DFT results

TiCu2 intermetallic, film, in (10-10) orientation,, about 7 Å thick
functional: MS1
density of electronic states g(E) within roughly 0.2 eV on either side of the Fermi level: 0.947 states/eV per atom